DFT results

Calculations on nickel trifluoride (R-3) (element: Li) with r2SCAN+U yield an average Li binding energy at interstitial sites of 5.85 eV atom⁻¹, an average lithium insertion voltage of 5.85 V, a relative volume change on filling with lithium of 17.2 %, an incorporated Li content x (atoms/f.u.) of 1 and an energy above the convex hull of competing phases when fully loaded with lithium of 9 meV/atom. Calculations on MnO2 (C2/m) (element: Li) with r2SCAN+U yield an average Li binding energy at interstitial sites of 3.23 eV atom⁻¹, an average lithium insertion voltage of 3.23 V, a relative volume change on filling with lithium of -0.1 %, an incorporated Li content x (atoms/f.u.) of 0.4 and an energy above the convex hull of competing phases when fully loaded with lithium of 47 meV/atom. Calculations on FeTiF$_8$ (C2/m) (element: Li) with r2SCAN+U yield an average Li binding energy at interstitial sites of 6.64 eV atom⁻¹, an average lithium insertion voltage of 6.64 V, a relative volume change on filling with lithium of 28.2 %, an incorporated Li content x (atoms/f.u.) of 1 and an energy above the convex hull of competing phases when fully loaded with lithium of 53 meV/atom. With r2SCAN+U, we obtain for FeNbVO6 (P42nm) (element: Li) an average Li binding energy at interstitial sites of 2.31 eV atom⁻¹, an average lithium insertion voltage of 2.31 V, a relative volume change on filling with lithium of 12.4 %, an incorporated Li content x (atoms/f.u.) of 2 and an energy above the convex hull of competing phases when fully loaded with lithium of 66 meV/atom. With r2SCAN+rVV10, we obtain for Pr$_2$BeSb$_4$ (P-4m2) (remark: 4f levels left out) a mean binding energy of Li in the voids of 0.82 eV per atom, a swelling on filling with Li of 6.5 %, a mean voltage on filling with Li of 0.82 V, an energy above rivals once filled with Li of 29 meV per atom and a mean voltage of filling it with Li of 0.82 V. With r2SCAN+rVV10, we obtain for beta-vanadium pentoxide (element: Li) an average Li binding energy at interstitial sites of 3.28 eV atom⁻¹, an average lithium insertion voltage of 3.28 V, a relative volume change on filling with lithium of 10.6 %, an incorporated Li content x (atoms/f.u.) of 1 and an energy above the convex hull of competing phases when fully loaded with lithium of 29 meV/atom. Calculations on MgFeF$_6$ (P4$_2$nm) (element: Li) with DFT-r2SCAN yield an average Li binding energy at interstitial sites of 6.19 eV atom⁻¹, an average lithium insertion voltage of 6.19 V, a relative volume change on filling with lithium of -0.4 %, an incorporated Li content x (atoms/f.u.) of 1 and an energy above the convex hull of competing phases when fully loaded with lithium of -7 meV/atom. Calculations on CuVF$_8$ (P-1) (element: Li) with r2SCAN+U yield an average Li binding energy at interstitial sites of 5.45 eV atom⁻¹, an average lithium insertion voltage of 5.45 V, a relative volume change on filling with lithium of 4.4 %, an incorporated Li content x (atoms/f.u.) of 1 and an energy above the convex hull of competing phases when fully loaded with lithium of 30 meV/atom. With r2SCAN+U, we obtain for NiAlF$_6$ (R-3) (element: Li) an average Li binding energy at interstitial sites of 6.05 eV atom⁻¹, an average lithium insertion voltage of 6.05 V, a relative volume change on filling with lithium of 7.8 %, an incorporated Li content x (atoms/f.u.) of 1 and an energy above the convex hull of competing phases when fully loaded with lithium of 32 meV/atom. Calculations on FeCr2O7 (C2) (element: Li) with r2SCAN+U yield a mean binding energy of Li in the voids of 3.98 eV per atom, a mean voltage on filling with Li of 3.98 V, a swelling on filling with Li of -3.5 %, an energy above rivals once filled with Li of 69 meV per atom and a mean voltage of filling it with Li of 3.98 V. With r2SCAN+U, we obtain for lithium nickel vanadate (Imma) (element: Li) an average Li binding energy at interstitial sites of 1.61 eV atom⁻¹, an average lithium insertion voltage of 1.61 V, a relative volume change on filling with lithium of -2.4 %, an incorporated Li content x (atoms/f.u.) of 1 and an energy above the convex hull of competing phases when fully loaded with lithium of 118 meV/atom. With r2SCAN+U, we obtain for LiTiVO$_4$ (P4$_1$) (element: Li) an average Li binding energy at interstitial sites of 1.71 eV atom⁻¹, an average lithium insertion voltage of 1.71 V, a relative volume change on filling with lithium of -0.6 %, an incorporated Li content x (atoms/f.u.) of 1 and an energy above the convex hull of competing phases when fully loaded with lithium of -8 meV/atom. Calculations on Mo$_3$O$_6$(PO$_4$)$_2$ (C2) (element: Li) with r2SCAN+U yield an average Li binding energy at interstitial sites of 3.74 eV atom⁻¹, an average lithium insertion voltage of 3.74 V, a relative volume change on filling with lithium of 7.9 %, an incorporated Li content x (atoms/f.u.) of 2 and an energy above the convex hull of competing phases when fully loaded with lithium of 40 meV/atom. With r2SCAN+U, we obtain for CuCr2O7 (P21) (element: Li) an average Li binding energy at interstitial sites of 3.86 eV atom⁻¹, an average lithium insertion voltage of 3.86 V, a relative volume change on filling with lithium of 5.8 %, an incorporated Li content x (atoms/f.u.) of 1 and an energy above the convex hull of competing phases when fully loaded with lithium of 42 meV/atom. With r2SCAN+U, we obtain for NaMoO$_3$ (P-1) (element: Li) an average Li binding energy at interstitial sites of 2.11 eV atom⁻¹, an average lithium insertion voltage of 2.11 V, a relative volume change on filling with lithium of 1.7 %, an incorporated Li content x (atoms/f.u.) of 0.5 and an energy above the convex hull of competing phases when fully loaded with lithium of 63 meV/atom. With r2SCAN+U, we obtain for CaMnTeO6 (P312) (element: Li) an average Li binding energy at interstitial sites of 2.44 eV atom⁻¹, an average lithium insertion voltage of 2.44 V, a relative volume change on filling with lithium of 10.0 %, an incorporated Li content x (atoms/f.u.) of 1 and an energy above the convex hull of competing phases when fully loaded with lithium of 43 meV/atom. Calculations on GdVWO$_6$ (P2$_1$) (element: Li) with DFT-r2SCAN yield an average Li binding energy at interstitial sites of 1.87 eV atom⁻¹, an average lithium insertion voltage of 1.87 V, a relative volume change on filling with lithium of 1.7 %, an incorporated Li content x (atoms/f.u.) of 1 and an energy above the convex hull of competing phases when fully loaded with lithium of 38 meV/atom. Calculations on CoVO$_4$ (Cmcm) (element: Li) with r2SCAN+U+rVV10 yield an average Li binding energy at interstitial sites of 4.03 eV atom⁻¹, an average lithium insertion voltage of 4.03 V, a relative volume change on filling with lithium of 18.0 %, an incorporated Li content x (atoms/f.u.) of 1 and an energy above the convex hull of competing phases when fully loaded with lithium of 12 meV/atom. With r2SCAN+U, we obtain for NiMnF$_6$ (R-3) (element: Li) an average Li binding energy at interstitial sites of 4.42 eV atom⁻¹, an average lithium insertion voltage of 4.42 V, a relative volume change on filling with lithium of 10.9 %, an incorporated Li content x (atoms/f.u.) of 1 and an energy above the convex hull of competing phases when fully loaded with lithium of 53 meV/atom. With DFT-r2SCAN, we obtain for alpha-sodium molybdate (element: Li) an average Li binding energy at interstitial sites of 0.53 eV atom⁻¹, an average lithium insertion voltage of 0.53 V, a relative volume change on filling with lithium of -3.8 % and an energy above the convex hull of competing phases when fully loaded with lithium of 96 meV/atom. With r2SCAN+U, we obtain for dichromium pentoxide (C2/c) (element: Li) an average Li binding energy at interstitial sites of 3.91 eV atom⁻¹, an average lithium insertion voltage of 3.91 V, a relative volume change on filling with lithium of 1.5 %, an incorporated Li content x (atoms/f.u.) of 0.5 and an energy above the convex hull of competing phases when fully loaded with lithium of 81 meV/atom. Calculations on aluminum vanadate (P-1) (element: Li) with DFT-r2SCAN yield an average Li binding energy at interstitial sites of 1.75 eV atom⁻¹, an average lithium insertion voltage of 1.75 V, a relative volume change on filling with lithium of -0.6 %, an incorporated Li content x (atoms/f.u.) of 0.33 and an energy above the convex hull of competing phases when fully loaded with lithium of 66 meV/atom. Calculations on AgNiMn3O8 (R-3m) (element: Li) with r2SCAN+U yield an average Li binding energy at interstitial sites of 3.40 eV atom⁻¹, an average lithium insertion voltage of 3.40 V, a relative volume change on filling with lithium of 2.8 %, an incorporated Li content x (atoms/f.u.) of 1 and an energy above the convex hull of competing phases when fully loaded with lithium of 95 meV/atom. With r2SCAN+U, we obtain for CaCoMnO5 (P-1) (element: Li) an average Li binding energy at interstitial sites of 3.57 eV atom⁻¹, an average lithium insertion voltage of 3.57 V, a relative volume change on filling with lithium of 2.5 %, an incorporated Li content x (atoms/f.u.) of 0.5 and an energy above the convex hull of competing phases when fully loaded with lithium of 27 meV/atom.